Calculated properties

phonons alone in r2SCAN, at 300 K gives C3Ti5Zr (C2/m, no. 12) an electronic mean free path ℓ at T = 300 K calculated with r²SCAN of 4.2 nm.
r2SCAN+U gives CaFe3Ti4O12 (R3) a cell volume per atom of 10.5 Å3/atom.
r2SCAN gives AsLiO4Sr (P6_3, no. 173) a piezoelectric coefficient e_33 along the direction of its maximum of 0.04 C m⁻², a maximum longitudinal piezoelectric strain coefficient of 1.5 pC/N, a highest longitudinal piezoelectric g constant of 17.6 mV m/N, a maximum shear piezoelectric coefficient of 2.6 pC/N, a maximum thickness-mode coupling k_t² for longitudinal bulk acoustic waves of 0.0 % and a lowest eigenvalue of the piezoelectric strain tensor d_3jk (field along polar axis 3) of -1.5 pC/N.
HSE06 gives Ga2HfMgN4 (R-3m, no. 166) a calculated E_g of 2.20 eV.
Boltzmann equation in the hybrid HSE06 gives beta-oxovanadium(V) phosphate (temperature: 300) a direction-averaged lattice thermal conductivity κ_lat at 300 K from the HSE06 phonon BTE of 4.16 W/m-K, a min. principal κ_L (300 K, BTE, HSE06) of 2.07 W/m-K, a ratio of maximum to minimum directional lattice thermal conductivity at 300 K from the Boltzmann transport equation with HSE06 of 3.80, a mean relative phonon linewidth at 300 K (BTE, HSE06) of 1.95 % and a wave-like tunneling fraction of κ_L at 300 K from the Boltzmann transport equation with HSE06 of 10.58 %.
r2SCAN predicts that Cu9Ga4Li2NiS16 (P-42m, no. 111) has a G-modulus of 25 GPa and a Young's modulus of 67 GPa.
r2SCAN+rVV10 gives KS2Sb (C2/c, no. 15) a crystal density of 3.52 g/cm^3, an energy above the lowest-energy combination of other phases of 59 meV per atom and a cohesive energy (E_coh) of 3.28 eV/atom. When KS2Sb (monoclinic, C2/c) is measured, the density is 3.26 g/cm³ (X-ray density).
r2SCAN predicts that molybdic anhydride (P6_3/m, no. 176) has a calculated E_g of 3.18 eV. As measured, MoO3 (Pnma) has a band gap of 2.9 eV (crystalline).
HSE06+D3 predicts that Bi4Te3S3 (R3m) has a formation energy from the elements of -0.33 eV/atom.
G₀W₀@HSE06 with spin-orbit coupling gives LaSSe (P2_1/c, no. 14) (start: HSE06) a calculated E_g of 0.66 eV.
r2SCAN gives O7Sm3V (P2_1/c, no. 14) (remark: 4f moments left out) a net magnetization of 0.00 Bohr magnetons per atom.
r2SCAN gives the (20-21) face of Mn6ScSi6 (P6/mmm, no. 191) a γ_surf of 1.99 J/m2.
r2SCAN predicts that AcPb3 (R-3m, no. 166) (remark: with spin-orbit coupling) has an energy above the lowest-energy combination of other phases of 53 meV per atom.
r2SCAN predicts that In2SSe (Cc, no. 9) has a high-frequency dielectric constant ε_∞ (r2SCAN) of 9.17.
r2SCAN gives CaCsI4Na (Pnma, no. 62) a formation energy from the elements of -1.73 eV/atom.
r2SCAN gives O3ScTm (R-3, no. 148) (remark: 4f moments left out) a net magnetization of 0.00 Bohr magnetons per atom.